Calculated properties

TiTa2SiC4 (R3m); MS-B86bl; calculated energy gap: 0.00 eV
LaCuAg3Si2 (Amm2); DFT-PBEsol; lattice parameter a: 4.156 Å; unit-cell edge length b: 4.258 Å; c lattice constant: 13.96 Å; mass per unit volume: 7.826 g cm⁻³; average nearest-neighbor distance: 2.568 Å